With DD-r2SCANH with spin-orbit coupling, we obtain for tetragonal Al2SbAs [I-42d, tetragonal] a lowest direct band-to-band transition energy minus band gap in DD-r2SCANH of 0.00 eV.